crystal & symmetry & system & theory & result \\
\hline
Fr$_2$CsYBr$_6$ & Fm$\bar{3}$m, cubic & - & r²SCAN+rVV10 & density 4.21 g/cm³; energy above competing phases 75 meV/atom \\
ScRh$_2$Sb & Fm$\bar{3}$m, cubic & - & r2SCAN meta-GGA & density 9.36 g/cm³; cohesive energy 5.19 eV/atom; states at Fermi level 0.922 per eV per atom \\
VNiPd$_2$ & P4/mmm, tetragonal & - & r2SCAN meta-GGA & density 9.96 g/cm³; energy above competing phases 73 meV/atom; cohesive energy 4.57 eV/atom; states at Fermi level 0.90 per eV per atom \\
TaO & Pm-3m & no spin & GGA-PBE & density 12.93 g/cm³; cohesive energy 7.59 eV/atom; states at Fermi level 0.30 per eV per atom \\